First-principles data

According to HSE06, the ScHf2NiCu2Al3 (010) surface [No. 38] (22.3 Å film) has a theoretical energy gap of 0.00 eV. According to r²SCAN, the Zr3Ir (100) surface [No. 121] (13.3 Å film) has a γ_surf of 1.99 J/m². At the r²SCAN level, a neutral Ca-on-Pd antisite in CaPdCuGa [R3m] (32-atom cell) shows an average outward displacement of the defect's nearest neighbors of 0.121 Å and a largest host-atom relaxation distance of 0.441 Å. At the HSE06 level, a Bi-for-S substitution (Bi_S) in a sheet of TiS2 (titanium disulphide) (1 in 24) (remark: doubtful: the cell isn't fully relaxed) shows an E_vac − E_F of 5.39 eV. At the r2SCAN+SOC level, the Ta5Cu4Ge4 (101) surface [No. 87] (6.9 Å film) shows an E_vac − E_F of 4.32 eV. According to r²SCAN, a Cl-for-O substitution (Cl_O) (next to 2 Cu) in Ca2CuO3 (dicalcium cuprate) [No. 71] (1 in 15) has an a-axis lattice constant of 3.339 Å, a unit cell dimension b of 3.926 Å, a unit-cell parameter c of 12.16 Å, a mean distance between the dopant and its 2 nearest neighbours of 2.219 Å and a change in average atomic volume of 6.803 %. According to PBEsol, CsK2OsO4 [I-4m2] has a formation energy from the elements of -1.38 eV atom⁻¹. At the HSE06+D3(BJ) level, an atomically thin sheet of NbWS2Te2 [No. 8] (2 layers) (remark: doubtful) shows an E_vac − E_F of 5.16 eV.